Computed values

Calculations on polar Pca2₁ HfO2 containing Ba on 3.12% of cation sites together with compensating O-site vacancies on 1.56% of O sites (epitaxial constraint: polar phase (001), biaxial strain +2%, orientation of lowest energy for this phase, 1 SQS, Hf31BaO63) with r2SCAN+rVV10 (remark: not checked against measurements) yield an energy relative to the polar orthorhombic Pca2_1 film of -16.8 meV per formula unit.
Calculations on an O atom (neighbours Ga at 2.03 Å (which has 5 O), Ga at 2.07 Å (5 O), In at 2.08 Å (5 O), In at 2.20 Å (6 O); 2.53 Å from the defect) at an O vacancy holding two H (charge +1; as two H on metals; the missing O was bonded to 3 In and 1 Zn; nearest metals Zn at 1.7 Å, In at 2.3 Å, In at 2.3 Å, In at 2.5 Å and Zn at 3.0 Å) in amorphous InGaZnO4 with DFT (r2SCAN) (remark: a learned potential made the glass; the structure isn't a minimum in HSE06; this form is never the stable one in HSE06) yield a local s spin magnetization inside the PAW sphere of 0.002 electrons and a p-orbital spin population in the atom's PAW sphere of 0.054 electrons.
Calculations on a bilayer of GaSe-type In2SSe (S-In-In-Se from the bottom) on InSe sliding from AbbA BccB to AbbA CaaC stacking (sites lettered from the bottom, anions in capitals, strained to a common lattice) with optB86b-vdW (remark: not checked against measurements; sensitive to the choice of valence shells) yield an interlayer binding energy (in AbbA BccB stacking) of 18.91 meV/Å², a sliding barrier (out of AbbA BccB stacking) of 21.94 meV per unit cell, a sliding barrier per area (out of AbbA BccB stacking) of 1.597 meV/Å², a sliding barrier (out of AbbA CaaC stacking) of 20.01 meV per unit cell and a peak interlayer shear stress (out of AbbA BccB stacking) of 348 MPa.
With transition-state theory on ωB97M-V//r2SCAN+rVV10, we obtain for the reaction C4H10O3P* + H2 → BuPO3H2 + H* at a full inhibitor layer of butylphosphonic acid (bound by BuPO3H2 + OH* → PC4H10O3* + H2O; 3.4 per nm²) on amorphous TiO2 with 4.1 OH per nm² (1.46 nm² cell, gas at 10 Pa) (remark: r2SCAN+rVV10 missed its lab check on layers' densities and losses; a lower path may exist; no saddle was found; one patch of a glass that a learned potential made; the loss may only thin the layer) a log10(r_net / s⁻¹) per site at 150 °C, competing reactions neglected of -28.8, a log10(r_net / s⁻¹) per site at 250 °C, competing reactions neglected of -21.3, a log10(r_net / s⁻¹) per site at 350 °C, competing reactions neglected of -16.2 and a log10(r_net / s⁻¹) per site at 450 °C, competing reactions neglected of -12.6.
Calculations on a Zr atom (bonded to 5 O at 1.97 to 2.29 Å; 2.1 Å from the defect's centre; 0.4 Å into the amorphous ZrO2 from the interface) at an O vacancy (charge 0; 0.3 Å into the amorphous Al2O3 from the interface) in a stack of amorphous ZrO2/amorphous Al2O3 heterostructure with HSE06 ΔSCF (remark: atoms' shifts narrowly missed their lab check; one small model of the interface) yield a ΔBE(Zr 3d) vs. the interior mean of defect-free amorphous ZrO2 of -0.93 eV.
With r2SCAN + T-matrix and Boltzmann transport, we obtain for the point defect Rh(Al) in corundum (aluminum oxide) (neutral defects, 1 × 10²⁰ cm⁻³, 300 K, RTA) (remark: this method missed its lab check) a phonon frequency at 50% cumulative lattice thermal conductivity of 4.2 THz and a phonon MFP at 50% thermal conductivity accumulation of 47 nm.
With harmonic transition-state theory on optB88-vdW//rev-vdW-DF2, we obtain for the reaction CH3C(C)C(C)CH3* → CH3C(C)C(C)CH2* + H* on Ru(0001) (remark: the same calculation in rev-vdW-DF2 missed its lab check on barriers) a log10(kf/s⁻¹) at 200 °C of 5.0, a log10(kf/s⁻¹) at 300 °C of 6.4, a log10(kf/s⁻¹) at 400 °C of 7.4 and a log₁₀(k_−1/s⁻¹), reverse step, per site with θ = 1 for each reacting adsorbate, T = 300 °C of 6.0.
Calculations on the proton dissociation step [Ga(C3H4N2)(H2O)5]^3+ <=> [Ga(C3H4N2)(OH)(H2O)4]^2+ + H^+ in water (ligand, in any protonation state: pyrazole) with ωB97M-V/SMD//B3LYP-D4 with 12 explicit outer waters (remark: this method missed its lab check; the method's mean absolute error on like measurements is 1.6 log units) yield an acidity constant pK_a at 25 °C of 2.5 and a standard Gibbs free energy change for the reaction at 25 °C of 14.2 kJ/mol.
Calculations on one Sn atom on free-standing monolayer 1H-MoS2 with one S vacancy in the upper face (where it lands from above, in a periodic sheet of 80 atoms) with r2SCAN+rVV10 yield a highest occupied eigenvalue aligned to the electrostatic vacuum potential on the atom's side of -5.66 eV and a LUMO level, with the atom-side vacuum level as zero of -5.01 eV.
With scalar-relativistic r2SCAN, we obtain for an isolated pair of neutral Ru and La atoms (lowest electronic state found) an E_HOMO at R = 0.8 Å of -2.95 eV, an E_HOMO at R = 0.9 Å of -2.42 eV, an E_HOMO at R = 1 Å of -2.74 eV, an E_HOMO at R = 1.1 Å of -2.75 eV, an E_HOMO at R = 1.2 Å of -2.67 eV and an E_HOMO at R = 1.3 Å of -2.62 eV.
Calculations on fluorite-type platinum dialuminide (space group Fm-3m) (orientation-averaged, single crystal, diffuse surface scattering (p = 0)) with PBEsol + a Boltzmann size-effect model (remark: not checked against measurements; its bulk resistivity comes from a calculation that missed its lab check) yield a square-wire resistivity at 295 K and 5 nm linewidth of 22.5 μΩ-cm, a square-wire resistivity at 295 K and 10 nm linewidth of 14.5 μΩ-cm, a square-wire resistivity at 295 K and 20 nm linewidth of 10.5 μΩ-cm and a square-wire resistivity at 295 K and 50 nm linewidth of 8.04 μΩ-cm.
With r2SCAN+rVV10, we obtain for one Rh atom on a free-standing 1H-MoSe2 monolayer with an Se tetravacancy, two adjacent sites vacant in both the top and bottom faces (at the top of the penetration barrier) a distortion energy of the sheet of 0.40 eV.